## clean Si(111)-2×2 with adatoms, band of the wag of PH2 bonded to Si (one mode per cell) at the reacting site after the step PH3(g) → PH2* + H* (at an adatom and the nearest rest atom (bare Si and bare Si)), cell covering 1.5 square nanometres
DFT (PBEsol) results
remark: the product may have lower forms
harmonic vibrational frequency: 603 cm⁻¹